Calculated properties

corundum (Al2O3), Ni_Al defect, charge +1, no free-carrier scattering, 1e20 defects/cm³, averaged over directions by PBEsol (partly with r2SCAN force constants) + T-matrix and Boltzmann transport (remark: the same calculation in r2SCAN missed its lab check on dopants that give free carriers; the defect's scattering is probably a little low) → lattice thermal conductivity at 200 K 59.9 W/(m K), lattice thermal conductivity at 400 K 23.5 W/(m K), lattice thermal conductivity at 600 K 15.2 W/(m K)
Zn (P63/mmc), slip by 1/3[2-1-10] on (0001) by r2SCAN (remark: not checked against measurements) → unstable stacking fault energy (also relaxed sideways) 160 mJ/m², fraction of the slip at the energy's maximum (also relaxed sideways) 0.68
elementary step CH3CH2CHC* + * → CH3CHCHC* + H* on Ir(111) by harmonic transition-state theory on RPBE//rev-vdW-DF2 → log10 of the forward rate constant in s⁻¹ (200 °C) 3.9, log10 of the forward rate constant in s⁻¹ (300 °C) 5.5, log10 of the forward rate constant in s⁻¹ (400 °C) 6.6, log10 of the backward rate constant in s⁻¹ (300 °C, per site at unit coverages) 7.1
non-crystalline In-Ga oxide of metal composition In:Ga = 2:1, O atom (bonded to 3 In at 2.02 to 2.14 Å), defect-free, quenched sample 2 by r2SCAN with semicore states (remark: such values missed their lab check; a learned potential made the glass) → quadrupole coupling C_Q of ¹⁷O 6.21 MHz
MoI3* on Mo(111) by rev-vdW-DF2 (remark: this method missed its lab check) → adsorption energy (negative if bound) -8.55 eV, formation energy (against Mo(s), HI(g) and H2(g)) -7.67 eV
gas-phase dissociative ionization e⁻ + AlHMeCl → AlHMe⁺ + Cl + 2 e⁻ by r2SCAN-D4//ωB97X-D3(BJ) (remark: not checked against measurements) → thermochemical threshold energy at 0 K 11.87 eV
the aqueous reaction H3PO4 + H6N2O2Si2 (SMILES O[Si]1(O)N[SiH2]N1) → Si(OH)2(NHSiH2NH2)(OP(O)(OH)2), undissociated molecules at 1 mol/L in pure water, no explicit solvent by ωB97M-V/C-PCM//B3LYP-D4 (remark: checked against only a few measurements) → Gibbs energy of reaction at 25 °C -112.8 kJ/mol
am-InGaZnO4, O atom (bonded to 2 In, 1 Ga and 1 Zn; 2.61 Å from the defect) at an O vacancy holding two H (charge 0; as two H on metals; the missing O was bonded to 3 In and 1 Zn; nearest metals Zn at 1.9 Å, In at 2.2 Å, In at 2.2 Å, In at 2.3 Å and Zn at 3.0 Å) by r2SCAN (remark: such values missed their lab check; a learned potential made the glass) → quadrupole coupling C_Q of ¹⁷O 1.63 MHz, field-gradient asymmetry η 0.11
RhCl(PF3)2 + SiH2 → Rh(SiH2Cl)(PF3)2 (insertion, gas phase) by transition-state theory with Eckart tunneling on r2SCAN-D4//ωB97X-D3(BJ) (remark: the same calculation in ωB97M-V missed its lab check on rates; in ωB97M-V at 300 °C it's limited by collisions, so only an upper bound; overstated, as the saddle lies below the reactants; may be far slower at low pressure) → log10 of the rate constant in cm³ molecule⁻¹ s⁻¹ (100 °C, high-pressure limit) -9.4, log10 of the rate constant in cm³ molecule⁻¹ s⁻¹ (200 °C, high-pressure limit) -9.3, log10 of the rate constant in cm³ molecule⁻¹ s⁻¹ (300 °C, high-pressure limit) -9.3, log10 of the rate constant in cm³ molecule⁻¹ s⁻¹ (400 °C, high-pressure limit) -9.2
YMgCu4 (F-43m, no. 216) by LAK (remark: not checked against measurements) → ballistic conductance per area (across the (001) plane) 0.524 ×10¹⁵ S/m², ballistic conductance per area (across the (110) plane) 0.580 ×10¹⁵ S/m², ballistic conductance per area (across the (111) plane) 0.579 ×10¹⁵ S/m², ballistic conductance per area (mean over all planes) 0.564 ×10¹⁵ S/m²
NiAl (Pm-3m), randomly placed interstitial H atoms, 2.8 per 100 lattice sites, atoms at rest, averaged over directions by PBEsol + Kubo-Greenwood (remark: not checked against measurements) → residual resistivity 4.3 μΩ cm, residual resistivity per defect concentration 1.5 μΩ cm per % of sites
zinc-blende SiGe (F-43m), P on Si's site next to interstitial H, an ordered alloy, charge +1, spin 1/2, about C3v symmetry, nucleus: Ge with 4 Si at 2.39 to 2.40 Å, 3.62 Å from the atom with the most spin, mean of 3 alike by PBEsol on HSE06 geometries (remark: this charge is never the stable one) → net spin on the atom (in its Voronoi cell) 0.023 electrons